First-principles data

When the Ga_{Sn} defect (site 1 of 3) in Sn6Nb6Ca (P6/mmm, #191) (1 in 12) is calculated with TM (remark: doubtful: it includes the strain energy of another functional's geometry), the energy of substitution is 0.59 eV.

We ran MACE-MPA-0 (machine-learned potential) on the Cl_{S} defect (site 1 of 8) in NbZrHf2S8 (P3m1, #156) (1 in 32) (remark: doubtful: it includes the strain energy of another functional's geometry) and found that its energy of substitution is -0.39 eV.